DFT results

Formula  Space group  Method  ΔH_f [eV per atom]
orthorhombic NbHf2CN2  Imm2  r2SCAN meta-GGA  -1.55
rhombohedral LuY3O6  R3  DFT (PBE)  -3.59